DFT results

PET-OMat-S (machine-learned potential) predicts that Cu₃Co [Pmm2, No. 25] has a Hill shear modulus of 57.48 GPa, an E_VRH of 153.4 GPa, a Voigt-Reuss-Hill Poisson ratio ν_VRH of 0.335, a longitudinal sound speed in the polycrystalline material of 5.083 km s⁻¹, a transverse sound velocity vt of the polycrystalline aggregate of 2.534 km s⁻¹ and a Debye temperature from elastic constants of 374.2 K.
DFT (PBEsol) predicts that ordered Mg₀.₅Cd₀.₂₅Zn₀.₂₅O [P4/mmm, No. 123] has a Hill shear modulus of 80.34 GPa, an E_VRH of 206.5 GPa, a second-order elastic constant C11 of 253.6 GPa, a second-order elastic constant C12 of 115.4 GPa and a second-order elastic constant C13 of 112.4 GPa.